crystal	space group	theory	remark	magnetic moment [μB per atom]
CsPbLuF6	P21	DFT (PBE)	-	0.00
CsLi4I3Cl2	P-4m2	r²SCAN+rVV10	-	0.00
tetragonal Li1 Sr1 Te2	P4/nmm, No. 129	DFT (PBE)	-	0.00
monoclinic AgCrO$_{2}$ (silver chromium dioxide)	C2/m, No. 12	DFT (PBEsol)	-	0.00
orthorhombic Al1 Ir1 Lu1	Pnma, No. 62	DFT (PBE)	-	0.00
tetragonal Mo1 N1 Te1	P4/nmm, No. 129	r²SCAN+rVV10	-	0.00
VNiPt	Cmcm	r2SCAN meta-GGA	-	0.00
rhombohedral Co2 Fe4 Mn1	R$\bar{3}$m, No. 166	r2SCAN meta-GGA	-	2.49
cubic WC (tungsten monocarbide)	Fm$\bar{3}$m, No. 225	r2SCAN meta-GGA	-	0.00
tetragonal B1 Ca2 F1 N2	P4/nmm, No. 129	r2SCAN meta-GGA	-	0.00
LiCuNbBr7	C2/m	r²SCAN+rVV10	-	0.00
trigonal Fe1 K1 La2 O4	P$\bar{3}$m1, No. 164	r²SCAN+U	-	0.00
trigonal Ta2 Ti1 V6	P$\bar{3}$m1, No. 164	DFT (PBE)	-	0.00
rhombohedral Au1 C2 N2 Tl1	R$\bar{3}$m, No. 166	r2SCAN meta-GGA	-	0.00
monoclinic LiMn$_{2}$O$_{4}$ (lithium manganese(III,IV) oxide)	P2/m, No. 10	r²SCAN+U	-	0.00
cubic Rh2 Sn1 V1	Fm$\bar{3}$m, No. 225	DFT (PBE)	-	0.65
monoclinic Cu1 Mn3 O8 Zn1	Cm, No. 8	DFT (PBE)	-	0.00
triclinic Br4 H4 N2 Se6	P$\bar{1}$, No. 2	r²SCAN+D4	-	0.00
Mg3W2Cl12	P-31m	r²SCAN+rVV10	-	0.00
Fr3Mn2F9	C2	r²SCAN+U+rVV10	the magnetic order is undecided	0.57
tetragonal Co1 F3 Ne1	P4/mbm, No. 127	r²SCAN+U	-	0.00
K3Cr4S8	R-3m	r2SCAN meta-GGA	-	0.73
Y4Ni2Ge3Si3	P6/mmm	r2SCAN meta-GGA	-	0.00
trigonal Ba2 Cl6 Yb1	P$\bar{3}$m1, No. 164	r²SCAN+rVV10	-	0.00